We ran DFT (PBE) on Hf substituting for Lu in rock-salt LuBi [Fm-3m] (12.5% Hf) and found that its average DOS within approximately ±0.4 eV of the Fermi level is 0.247 states/eV per atom.
We ran r2SCAN meta-GGA on InGa2Al3As4P2 [P1] (remark: doubtful: it includes the strain energy of another functional's geometry) and found that its E_f is -0.53 eV per atom.
When a neutral arsenic monovacancy (site 3 of 4) in Al3PAs2 [Cm] (36-atom cell, chemical potentials of the pure elements) is calculated with DFT (PBE), the defect formation enthalpy ΔHf is 3.95 eV.
We ran DFT (PBE) on a (100) slab of NaZnSb (thickness ~9 Å, Sn replacing the outermost Zn atoms) and found that its valence band maximum below the vacuum level is 3.66 eV.